First-principles data

SiBrCl(ads) → SiBr(ads) + Cl(ads) on C54-TiSi2(131) (Si/Ti termination, a < b < c)
functional: harmonic transition-state theory on RPBE//rev-vdW-DF2
log10(kf/s⁻¹) at 200 °C: 11.4
log10(kf/s⁻¹) at 300 °C: 11.9
log10(kf/s⁻¹) at 400 °C: 12.2

reaction Rh(acac)(cod)* → Rh(acac)* + cod* on Rh(111) precovered with 10.2 Si per nm², 1.57 nm² cell, acac: acetylacetonate, cod: 1,5-cyclooctadiene
functional: harmonic transition-state theory on rev-vdW-DF2
remark: this method missed its lab check on clean surfaces' barriers; a bond is so stretched that an adsorbate may be little more than its pieces; an adsorbed state may be short-lived; the barrier may be far too high, as the path may not begin at the reactant's lowest pose; the surface itself rearranges; only an estimate, as no saddle converged; may be too fast, as any rise to the separated fragments isn't counted
log10(kf/s⁻¹) at 200 °C: -5.0
log10(kf/s⁻¹) at 300 °C: -1.7
log10(kf/s⁻¹) at 400 °C: 0.6

reaction CHCCHC* + O* → CCHCC* + OH* on the Ir(211) surface
functional: harmonic transition-state theory on r²SCAN+rVV10//rev-vdW-DF2
remark: the same calculation in rev-vdW-DF2 missed its lab check on barriers
common logarithm of the rate constant of the forward reaction in s⁻¹ per site, at 200 °C and unit coverages: -4.5
common logarithm of the rate constant of the forward reaction in s⁻¹ per site, at 300 °C and unit coverages: -1.4
common logarithm of the rate constant of the forward reaction in s⁻¹ per site, at 400 °C and unit coverages: 0.8
log10 of the site-normalized backward rate constant in s⁻¹ at unit coverages, 300 °C: 1.3

CCHCHCHC(a) → CHCHCHC(a) + C(a) on RuSi(110) (CsCl prototype, Ru/Si termination)
functional: harmonic transition-state theory on RPBE//rev-vdW-DF2
log10(kf/s⁻¹) at 200 °C: -5.2
log10(kf/s⁻¹) at 300 °C: -2.0
log10(kf/s⁻¹) at 400 °C: 0.2
log10 of the site-normalized backward rate constant in s⁻¹ at unit coverages, 300 °C: 7.5

the reaction MoCl5* + SiH3* → MoCl4* + SiH3Cl* on Mo(110)
functional: harmonic transition-state theory on RPBE//rev-vdW-DF2
remark: only an estimate, as no saddle converged; further bonds break past the saddle
common logarithm of the rate constant of the forward reaction in s⁻¹ per site, at 200 °C and unit coverages: 5.4
common logarithm of the rate constant of the forward reaction in s⁻¹ per site, at 300 °C and unit coverages: 6.7
common logarithm of the rate constant of the forward reaction in s⁻¹ per site, at 400 °C and unit coverages: 7.5
log10 of the site-normalized backward rate constant in s⁻¹ at unit coverages, 300 °C: 1.3

the reaction CH3C(O)NCH2* → CH3C(O)NCH* + H* on Ru(10-15)
functional: harmonic transition-state theory on rev-vdW-DF2
remark: this method missed its lab check on barriers
log10(kf/s⁻¹) at 200 °C: 8.3
log10(kf/s⁻¹) at 300 °C: 9.0
log10(kf/s⁻¹) at 400 °C: 9.6
log10 of the site-normalized backward rate constant in s⁻¹ at unit coverages, 300 °C: 8.1
log10 of the reaction probability per gas-surface collision at 300 °C: 0.0

decomposition of chemisorbed or physisorbed AlH3 to surface-bound AlH2 and H on Al/Ir-terminated IrAl(110)
functional: harmonic transition-state theory on r²SCAN+rVV10//rev-vdW-DF2
remark: the same calculation in rev-vdW-DF2 missed its lab check on barriers; a bond is so stretched that an adsorbate may be little more than its pieces
log10(kf/s⁻¹) at 200 °C: 12.1
log10(kf/s⁻¹) at 300 °C: 12.3
log10(kf/s⁻¹) at 400 °C: 12.5
log10 of the site-normalized backward rate constant in s⁻¹ at unit coverages, 300 °C: 10.1

the reaction Mo(NH3)F4* → Mo(NH2)(HF)F3* on Mo/N-terminated β-Mo2N(001)
functional: harmonic transition-state theory on rev-vdW-DF2
remark: this method missed its lab check on barriers
log10(kf/s⁻¹) at 200 °C: 1.9
log10(kf/s⁻¹) at 300 °C: 3.6
log10(kf/s⁻¹) at 400 °C: 4.8
log10(k_−1/s⁻¹), reverse step, T = 300 °C: 10.2

C2H6* → 2 CH3* on Al-terminated Al3Ti(110)
functional: harmonic transition-state theory on rev-vdW-DF2
remark: this method missed its lab check on barriers
log10(kf/s⁻¹) at 200 °C: -15.4
log10(kf/s⁻¹) at 300 °C: -10.6
log10(kf/s⁻¹) at 400 °C: -7.3
log10 of the site-normalized backward rate constant in s⁻¹ at unit coverages, 300 °C: -7.2
log10 of the reaction probability per gas-surface collision at 300 °C: -22.7

Cl* + Si3H8* → HCl* + SiH3SiH2SiH2* on Si-terminated tetragonal WSi2(112)
functional: harmonic transition-state theory on optB88-vdW//rev-vdW-DF2
remark: the same calculation in rev-vdW-DF2 missed its lab check on barriers
common logarithm of the rate constant of the forward reaction in s⁻¹ per site, at 200 °C and unit coverages: -3.0
common logarithm of the rate constant of the forward reaction in s⁻¹ per site, at 300 °C and unit coverages: -0.3
common logarithm of the rate constant of the forward reaction in s⁻¹ per site, at 400 °C and unit coverages: 1.5
log10 of the site-normalized backward rate constant in s⁻¹ at unit coverages, 300 °C: 5.0

reaction NH2* + NH* → NH3* + N* on N/Ti-terminated TiN(100)
functional: harmonic transition-state theory on r²SCAN+rVV10//rev-vdW-DF2
remark: the same calculation in rev-vdW-DF2 missed its lab check on barriers
common logarithm of the rate constant of the forward reaction in s⁻¹ per site, at 200 °C and unit coverages: 0.4
common logarithm of the rate constant of the forward reaction in s⁻¹ per site, at 300 °C and unit coverages: 2.3
common logarithm of the rate constant of the forward reaction in s⁻¹ per site, at 400 °C and unit coverages: 3.6

decomposition of chemisorbed or physisorbed CH3N(CH)CH3 to surface-bound CH3N(C)CH3 and H on Al/Co-terminated CoAl(110)
functional: harmonic transition-state theory on RPBE//rev-vdW-DF2
remark: the saddle is mainly another motion than the bond's breaking
log10(kf/s⁻¹) at 200 °C: 11.6
log10(kf/s⁻¹) at 300 °C: 11.9
log10(kf/s⁻¹) at 400 °C: 12.1
log10 of the site-normalized backward rate constant in s⁻¹ at unit coverages, 300 °C: -1.8

elementary step Si2H6* + * → SiH3SiH2* + H* on tetragonal MoSi2(112) with Si termination
functional: harmonic transition-state theory on RPBE//rev-vdW-DF2
remark: the reactant is unbound in this method, so this means little
log10(kf/s⁻¹) at 200 °C: 7.7
log10(kf/s⁻¹) at 300 °C: 8.4
log10(kf/s⁻¹) at 400 °C: 9.0

reaction Co(acac)3* → Co(CH3C(O)CHC(CH2)O)(acac)2* + H* on Si-terminated CoSi2(111), acac: acetylacetonate
functional: harmonic transition-state theory on r²SCAN+rVV10//rev-vdW-DF2
remark: the same calculation in rev-vdW-DF2 missed its lab check on barriers
log10(kf/s⁻¹) at 200 °C: 5.1
log10(kf/s⁻¹) at 300 °C: 6.5
log10(kf/s⁻¹) at 400 °C: 7.5
log10 of the site-normalized backward rate constant in s⁻¹ at unit coverages, 300 °C: -3.6
log10 of the reaction probability per gas-surface collision at 300 °C: -3.6

surface reaction SiI(CH3)2_ads → Si(CH3)2_ads + I_ads on single-crystal Cu(111)
functional: harmonic transition-state theory on optB88-vdW//rev-vdW-DF2
remark: the same calculation in rev-vdW-DF2 missed its lab check on barriers; an adsorbate has partly split
log10(kf/s⁻¹) at 200 °C: 12.8
log10(kf/s⁻¹) at 300 °C: 12.8
log10(kf/s⁻¹) at 400 °C: 12.8

the reaction SiClF2* → SiF2* + Cl* on Si-terminated NiSi2(111)
functional: harmonic transition-state theory on optB88-vdW//rev-vdW-DF2
remark: the same calculation in rev-vdW-DF2 missed its lab check on barriers
log10(kf/s⁻¹) at 200 °C: 3.2
log10(kf/s⁻¹) at 300 °C: 4.8
log10(kf/s⁻¹) at 400 °C: 5.9
log10 of the site-normalized backward rate constant in s⁻¹ at unit coverages, 300 °C: 6.3

reaction Al(N(CH3)2)(iPr-amd)* → Al(N(CH3)2)* + iPr-amd* on Al/Ni-terminated NiAl(110), iPr-amd: N,N'-diisopropylacetamidinate
functional: harmonic transition-state theory on RPBE//rev-vdW-DF2
remark: the saddle has no imaginary mode on a rigid slab; DFT didn't follow the whole path
log10(kf/s⁻¹) at 200 °C: -3.8
log10(kf/s⁻¹) at 300 °C: -0.7
log10(kf/s⁻¹) at 400 °C: 1.4
log10 of the site-normalized backward rate constant in s⁻¹ at unit coverages, 300 °C: 6.3

dissociation of SiH3N(C(CH3)(NCH(CH3)2))(CH(CH3)2)* into SiH2N(C(CH3)(NCH(CH3)2))(CH(CH3)2)* and H* on Ni/Si-terminated NiSi(111)
functional: harmonic transition-state theory on r²SCAN+rVV10//rev-vdW-DF2
remark: the same calculation in rev-vdW-DF2 missed its lab check on barriers
log10(kf/s⁻¹) at 200 °C: 11.0
log10(kf/s⁻¹) at 300 °C: 11.3
log10(kf/s⁻¹) at 400 °C: 11.5
log10 of the site-normalized backward rate constant in s⁻¹ at unit coverages, 300 °C: -3.1
log10 of the reaction probability per gas-surface collision at 300 °C: 0.0

reaction of Ti(N(CH3)2)2Cl2* with AlI2* to give Ti(N(CH3)2)2Cl* and AlClI2* on Al-terminated γ-TiAl(110)
functional: harmonic transition-state theory on r²SCAN+rVV10//rev-vdW-DF2
remark: the same calculation in rev-vdW-DF2 missed its lab check on barriers; a lower minimum lies just before the saddle; the slab's lower magnetic state isn't used
common logarithm of the rate constant of the forward reaction in s⁻¹ per site, at 200 °C and unit coverages: 8.1
common logarithm of the rate constant of the forward reaction in s⁻¹ per site, at 300 °C and unit coverages: 9.0
common logarithm of the rate constant of the forward reaction in s⁻¹ per site, at 400 °C and unit coverages: 9.6

the reaction AlH(N(CH3)2)2* → AlH(N(CH3)2)* + N(CH3)2* on Al-terminated θ-CuAl2(001)
functional: harmonic transition-state theory on optB88-vdW//rev-vdW-DF2
remark: the same calculation in rev-vdW-DF2 missed its lab check on barriers
log10(kf/s⁻¹) at 200 °C: 8.7
log10(kf/s⁻¹) at 300 °C: 9.5
log10(kf/s⁻¹) at 400 °C: 10.2
log10 of the site-normalized backward rate constant in s⁻¹ at unit coverages, 300 °C: 10.4
log10 of the reaction probability per gas-surface collision at 300 °C: 0.0